{"formula": "Ga2O3 with an amorphous structure", "case": "Ga atom (bonded to 4 O; 3.67 Å from the defect) at interstitial H (charge +1; as a hydroxyl; nearest metals Ga at 2.4 Å, Ga at 2.7 Å, Ga at 3.1 Å, Ga at 3.3 Å and Ga at 3.3 Å)", "xc": "LAK on r²SCAN geometries", "remark": "such values missed their lab check; a learned potential made the glass", "⁷¹Ga quadrupolar coupling constant C_Q [MHz]": 13.0}
{"formula": "anatase cell of 16 TiO2 units with 2 Y and 1 W occupying Ti positions", "case": "lowest-energy configuration found, zero stress", "xc": "GGA-PBEsol", "remark": "the same calculation in r2SCAN+rVV10 missed its lab check; the rutile cell can't hold a distortion that may lower it; these methods wrongly put other TiO2 phases below rutile", "ΔE vs. rutile [meV per formula unit]": -46.3}
{"formula": "the aqueous cleavage of the In-N bond of In(OH)2(H2O)-NH2 (a cluster model of InN) by HF", "case": "3 further explicit waters, etchant at 1 mol/L, a path on which the metal first binds the new group", "xc": "ωB97M-V/SMD//B3LYP-D4", "remark": "this method missed its lab check; includes the metal's uptake of water; the metal may hold too few waters", "relative Gibbs energy of the post-reaction complex (25 °C, separated reactants as zero) [kJ/mol]": -15.1}
{"formula": "transition state of the gas-phase ligand exchange Ru(EtCp)(dmpd) + AlCl3 → Ru(EtCp)Cl + Al(dmpd)Cl2", "case": "singlet path, step 1 of 2; dmpd: 2,4-dimethylpentadienyl", "xc": "ωB97X-D3(BJ)", "Al–C distance (bond formed in the reaction) [angstrom]": 2.00, "Al-C Mayer bond order (bond formed by the reaction)": 0.85}
{"formula": "α-cristobalite SiO2(101) with 4.9 single silanols per nm²", "case": "Sb atom (in C4H12N2Sb; bonded to 2 N, and to O of the surface) of the adsorbed product of the step O-H* + Sb(NMe2)3 → O-Sb(NMe2)2* + HNMe2, coverage 0.61 per nm²", "xc": "r²SCAN ΔSCF on r²SCAN+rVV10 geometries", "remark": "its lab check passed, but had no case like this; its calibration, in a metal, may not carry over; the product may have lower forms; less sure, as electrons probably drifted into a level that the hole pulls down", "Sb 3d5/2 BE (vs. E_vac of the adsorbate-free surface, one-point calibration to experiment) [eV]": 535.66}
{"formula": "RuAl", "sg": "Pm-3m", "case": "Sb on Al's site, rich limits set by the pure elements or spontaneous vacancies, ignoring other compounds", "xc": "optB86b-vdW on r²SCAN geometries", "remark": "not checked against measurements", "defect formation energy of dissolved Sb, Ru-rich chemical potentials, bulk Sb reference [eV]": -0.19, "defect formation energy of dissolved Sb, Al-rich chemical potentials, bulk Sb reference [eV]": 1.06}
{"formula": "bare β-Si3N4(0001)", "case": "C atom (bonded to H and 2 C) of intact adsorbed Pt(MeCp)Me3, coverage 0.67 per nm²", "xc": "r²SCAN on r²SCAN+rVV10 geometries", "remark": "the surface is metastable, as it has a lower form; partly dissociated, with a bond stretched by over 18%; at best metastable, as a reacted form is lower", "ground-state QTAIM charge of C [e]": -0.06, "Bader charge of C with the core hole (hole charge included) [e]": -1.21, "Bader electrons gained by the adsorbate upon core-hole creation (overestimates the charge transfer)": 0.19}
{"formula": "amorphous InGaZnO_x (In/Ga/Zn molar ratio 2/3/1)", "case": "O atom (bonded to 3 In and 1 Zn at 2.01 to 2.26 Å), defect-free quenched configuration #3", "xc": "LAK on r²SCAN geometries", "remark": "such values missed their lab check; a learned potential made the glass", "oxygen-17 quadrupolar coupling C_Q [MHz]": -1.61}
{"formula": "amorphous HfOF2 model", "case": "reaction Hf(C2H5)2* + F* + Zn(C2H5)2(g) → Hf(C2H5)3* + ZnF(C2H5)(g) at a top Hf atom (originally bonded to 6 F), cell area 1.39 nm²", "xc": "ωB97M-V//r²SCAN+rVV10", "remark": "not checked against measurements; one site of one small amorphous model", "ΔE of ligand uptake [eV]": 1.61}
{"formula": "uncovered (110) face of tungsten", "case": "Zn atom (bonded to 4 W of the surface) of the adsorbed product of the step ZnEt* → Zn* + Et* (earlier: ZnEt2 dissociates at its bond to Et), adsorbed at an areal density of 0.88/nm²", "xc": "RPBE ΔSCF on r²SCAN+rVV10 geometries", "remark": "not checked against measurements; the product may have lower forms", "work-function-corrected Zn 2p3/2 core-level shift relative to Zn bonded to 2 C in gaseous ZnEt2 (adsorbate-free surface Φ added) [eV]": -2.49}
{"formula": "clean Si(100)-p(2×2) with buckled dimers", "case": "one impact of a neutral 50 eV Kr atom, 0° off normal, aimed 0.1 Å from the uppermost Si, initial line of flight 0.10 Å from top Si and 1.82 Å from Si at depth 1.4 Å, T_sub = 0 K, at the time step with the largest force on the projectile", "xc": "r²SCAN", "remark": "not checked against measurements; one trajectory, not a mean", "potential energy referenced to the undisturbed surface and a distant projectile [eV]": 11.97}
{"formula": "the reaction Al(C2H5)Cl* → AlCl* + C2H5* on Al-terminated Ni2Al3(10-11)", "xc": "RPBE//rev-vdW-DF2", "remark": "the barrier may be too low, as DFT didn't follow the whole path", "transition-state energy relative to the adsorbed reactant [eV]": 0.44}